{"formula": "PtS", "sg": "P42/m", "case": "Lu substituting for Pt (site 1 of 3), 1 in 16", "expt.": "undoped PtS (P42/mmc): band gap 0.64 eV (thermal gap)", "xc": "HSE06", "computed largest gap near E_F [eV]": 0.914, "computed E_LUMO − E_HOMO [eV]": 0.000}
{"formula": "ordered Na0.5Li0.5RuO2", "sg": "Fdd2, orthorhombic", "xc": "r2SCAN", "enthalpy of formation [eV atom⁻¹]": -1.29}
{"formula": "RhScAs", "sg": "P31m, trigonal", "case": "Si substituting for As (Si_{As}) (next to 6 Rh and 3 Sc), 1 in every 9 substituted", "xc": "HSE06", "density of states within about 0.4 eV of the Fermi energy [states/eV per atom]": 0.458}
{"formula": "RuS (ruthenium monosulfide)", "sg": "P4/nmm, tetragonal", "case": "atomically thin sheet, 2 ML", "xc": "vdW-DF2", "cleaving energy [J/m2]": 0.33}